Calculations on the (112̄0) face of BiAl₃AsSb (space group P3m1) (film thickness 6.4 Å) with r2SCAN yield an ionization energy of 5.09 eV.